Calculated properties

Within r²SCAN, Hf2OCl5 (No. 139) is found to have a heat of formation of -2.19 eV/atom.
Within LDA, C5H4P2O3Te2 (P-1) is found to have a heat of formation of -0.06 eV/atom.
TaRuCuPt (Pmmm) was studied in r²SCAN, where its heat of formation equals -0.41 eV/atom.
Within PBEsol, IrAuF6 (No. 148) is found to have a heat of formation of -1.18 eV/atom.
Within BEEF-vdW, SiGe10C3 (No. 44) (remark: doubtful: it includes the strain energy of another functional's geometry) is found to have a heat of formation of 0.62 eV/atom.
tungsten digermanide (No. 180) was studied in r²SCAN, where its heat of formation equals 0.22 eV/atom.
YTiPt6 (No. 123) was studied in r²SCAN, where its heat of formation equals -1.01 eV/atom.
Within r²SCAN, GaSc3N3As (No. 156) is found to have a heat of formation of -1.19 eV/atom.
C14H4O12 (No. 2) was studied in r²SCAN+D3(BJ), where its heat of formation equals -0.22 eV/atom.
Within r²SCAN, Ni2AgIn2 (No. 156) (remark: doubtful: it includes the strain energy of another functional's geometry) is found to have a heat of formation of -0.07 eV/atom.
Cs2CdTiO4 (No. 82) was studied in LDA, where its heat of formation equals -2.33 eV/atom.
Within HSE06, Mg3Nb2Se8 (No. 12) is found to have a heat of formation of -0.93 eV/atom.
Within SOGGA, Hf3Pt (No. 223) is found to have a heat of formation of -0.55 eV/atom.
ScMnPt2 (No. 123) was studied in PBEsol, where its heat of formation equals -0.81 eV/atom.
Ge2Si7C (Imm2) was studied in vdW-DF2 (remark: doubtful: it includes the strain energy of another functional's geometry), where its heat of formation equals 0.25 eV/atom.
Cs2CdSe2 (Ibam) was studied in LDA (remark: doubtful: it includes the strain energy of another functional's geometry), where its heat of formation equals -1.13 eV/atom.
Sc5Ag4In (No. 123) was studied in HSE06 (remark: doubtful: it includes the strain energy of another functional's geometry), where its heat of formation equals -0.34 eV/atom.
SrCaW2O8 (No. 82) was studied in PBEsol, where its heat of formation equals -2.70 eV/atom.
BeAu2SiTeSe3 (P1) was studied in HSE06 (remark: doubtful: it includes the strain energy of another functional's geometry), where its heat of formation equals -0.30 eV/atom.
PdNi3GeSi3 (No. 146) was studied in SevenNet-0 (machine-learned potential), where its heat of formation equals -0.39 eV/atom.
RbNa2Bi (No. 63) was studied in vdW-DF-cx (remark: doubtful: it includes the strain energy of another functional's geometry), where its heat of formation equals -0.36 eV/atom.
MnNiSe2O8 (No. 164) was studied in HSE06 (remark: not the ground state), where its heat of formation equals -0.95 eV/atom.
Within r²SCAN, NaPdTl2F6 (No. 139) is found to have a heat of formation of -2.01 eV/atom.
Within HSE06, Pt2NiPdGe2 (P-4m2) (remark: doubtful: it includes the strain energy of another functional's geometry) is found to have a heat of formation of -0.52 eV/atom.
Within PET-OMAD-S (machine-learned potential), Ge9Si (I-4) is found to have a heat of formation of 0.00 eV/atom.
Within LDA, FeRhCu (No. 129) (remark: doubtful: it includes the strain energy of another functional's geometry) is found to have a heat of formation of 0.10 eV/atom.
Within PBEsol, AgCu8 (No. 162) is found to have a heat of formation of 0.04 eV/atom.
Mg2Hg3SeTe4 (Immm) was studied in PBEsol, where its heat of formation equals -0.39 eV/atom.
Within PBEsol+D3(BJ), Sr3PSb (Pmmn) (remark: doubtful: it includes the strain energy of another functional's geometry) is found to have a heat of formation of -1.08 eV/atom.
WNb2Mo4 (R3m) was studied in SOGGA (remark: doubtful: it includes the strain energy of another functional's geometry), where its heat of formation equals 0.36 eV/atom.
Within r²SCAN+D3(BJ), C14H4Se12 (No. 4) is found to have a heat of formation of 0.46 eV/atom.
Ta3Pt4 (No. 139) was studied in r²SCAN, where its heat of formation equals -0.73 eV/atom.